DFT results

Within r2SCAN+rVV10, the band of the O-C stretch of CH3 bonded to O (mixed with the Si-O stretch of O bonded to Hf and Si; 2 modes per cell) at the reacting site after the step O-H* + O-Hf(OMe)3* → (O)2Hf(OMe)2* + MeOH (earlier: Hf(OMe)4 monomer binds at O-H and loses OMe as MeOH) on a-SiO₂ with 4.1 surface OH sites per nm² (computational cell 1.5 nm² in area) (remark: one small patch, and a learned potential made the glass; the product may have lower forms) is found to have an average interatomic distance in the bonds that stretch of 1.407 Å, a longitudinal Cartesian force constant between the bonded atoms of 22.0 eV/Å² and a contribution of the assigned motion to the band of 54 %.
Within rev-vdW-DF2, the band of the Hf-F stretch of F bonded to Hf and Mo (3 modes per cell) at the reacting site after the step O-H* + MoF6 → O-MoF5* + HF on HfO₂(-111) (monoclinic, hydroxylated, terminal OH 2.3/nm², bridging OH 2.3/nm²) (computational cell 1.3 nm² in area) (remark: other bonds also changed, which the equation doesn't show; the product may have lower forms) is found to have an average interatomic distance in the bonds that stretch of 2.105 Å.
The band of the Si-O stretch of O bonded to Hf and Si (mixed with the Hf-O stretch of O bonded to Hf and Si; one mode per cell) at the reacting site before the step O-H* + O-HfCl3* → (O)2HfCl2* + HCl (earlier: HfCl4 binds at O-H and loses Cl as HCl) on Si(100)-(2×1), with one OH and one H on each dimer, and every OH on the same side of the row (1.2 nm² cell) was studied in r2SCAN+rVV10, where its average interatomic distance in the bonds that stretch equals 1.652 Å, its longitudinal Cartesian force constant between the bonded atoms equals 22.2 eV/Å² and its contribution of the assigned motion to the band equals 56 %.
Within DFT-PBEsol, the band of the antisymmetric N-H stretch of NH2 bonded to Hf (3 modes per cell) at the reacting site before the step N-H* + N-Hf(NH2)3* → (N)2Hf(NH2)2* + NH3 (earlier: HfCl4 binds at N-H and loses Cl as HCl, then NH3 replaces the grafted group's Cl with NH2, releasing HCl (three times)) on β-Si3N4(0001) with 6.0 NH2 and 6.0 NH per nm² (1.5 nm² cell) is found to have an average interatomic distance in the bonds that stretch of 1.023 Å.
Within rev-vdW-DF2, the band of the C-H stretch of CH bonded to two C and Ru (10 modes per cell) at the reacting site after the step RuCp2 → Ru(C5H5)* + C5H5* on Ru(0001) covered by a quarter monolayer of hcp-hollow O in a (2×2) structure (computational cell 1.0 nm² in area) (remark: another conformer than in r2SCAN+rVV10; the product may have lower forms) is found to have an average interatomic distance in the bonds that stretch of 1.090 Å.
The band of the W-F stretch of F bonded to W (the 2nd highest in wavenumber of 3 such; one mode per cell) at the reacting site before the step O-WF5* + H2O → O-WF4(OH)* + HF (earlier: WF6 binds at O-H and loses F as HF) on amorphous InGaZnO4 with 6.9 OH per nm² (1.2 nm² cell) was studied in DFT-PBEsol (remark: one small patch, and a learned potential made the glass), where its average interatomic distance in the bonds that stretch equals 1.904 Å.
Within DFT-PBEsol, the band of the symmetric Mo-O stretch of O bonded to Mo (one mode per cell) at the reacting site after the step O-H* + MoO2Cl2 → O-MoO2Cl* + HCl on Si₀.₅Ge₀.₅(100) with OH at each dimer's Si site and H at its Ge site, arranged on alternate sides of the dimer row (computational cell 1.2 nm² in area) (remark: one random arrangement of the alloy; the product may have lower forms) is found to have an average interatomic distance in the bonds that stretch of 1.703 Å.
Within DFT-PBEsol, the band of the antisymmetric Mo-C stretch of CH2 bonded to three Mo (one mode per cell) at the reacting site after the step Me* → CH2* + H* (earlier: Me is adsorbed alone) on pristine Mo(110) (computational cell 1.1 nm² in area) (remark: the product may have lower forms) is found to have an average interatomic distance in the bonds that stretch of 2.180 Å.
Within DFT-PBEsol, the band of the W-O stretch of O bonded to Mo and three W (mixed with the antisymmetric W-O stretch of O bonded to Mo and three W; antisymmetric Mo-O stretch of O bonded to Mo and three W; the 3rd highest in wavenumber of 3 such; one mode per cell) at the reacting site after the step MoO2Cl* → MoO2* + Cl* (earlier: MoO2Cl2 dissociates at its bond to Cl) on pristine W(110) (computational cell 1.1 nm² in area) (remark: other bonds also changed, which the equation doesn't show; the product may have lower forms) is found to have an average interatomic distance in the bonds that stretch of 2.161 Å.
The band of the O-H stretch of hydrogen-bonded OH bonded to two Al (the 4th highest in wavenumber of 4 such; one mode per cell) at the reacting site after the step O-H* + (O)2HfCl2* → (O)3HfCl* + HCl (earlier: HfCl4 binds at O-H and loses Cl as HCl, then the grafted group loses Cl as HCl to another O-H) on hydroxylated α-Al2O3(0001), with 15.3 bridging OH per nm² (1.4 nm² cell) was studied in DFT-PBEsol (remark: the product may have lower forms), where its average interatomic distance in the bonds that stretch equals 0.984 Å.
The band of the symmetric N-C stretch of CH3 bonded to N (3 modes per cell) at the reacting site after the step S-H* + Hf(NMe2)4 → S-Hf(NMe2)3* + HNMe2 on Ge(100)-(2×1), with one SH and one H on each dimer, and every SH on the same side of the row (1.3 nm² cell) was studied in rev-vdW-DF2 (remark: the product may have lower forms), where its average interatomic distance in the bonds that stretch equals 1.454 Å.